DFT results

Task: estimate the r²SCAN result for a single water molecule incorporated molecularly or as two hydroxyl groups in amorphous indium gallium zinc oxide (In:Ga:Zn = 1:4:1) (at a site beside a void where it rests at charge 0 as two hydroxyls, with O bonded to Zn at 2.01 Å, Zn at 2.08 Å, In at 2.17 Å, and O bonded to Ga at 1.98 Å, Ga at 1.98 Å) (remark: a learned potential made the glass; not checked against measurements, and a related check on crystals missed; one site in one model).
Answer: energy as two hydroxyls less that as the whole molecule -0.07 eV